Zn3SeTe2 (space group P-3m1) by PBEsol → ΔE_f -0.23 eV atom⁻¹